First-principles data

At the r2SCAN level, Br1 Cl5 K1 Na1 Te1 [P1] shows an average distance between Cl and its 3 nearest neighbours of 2.832 angstrom.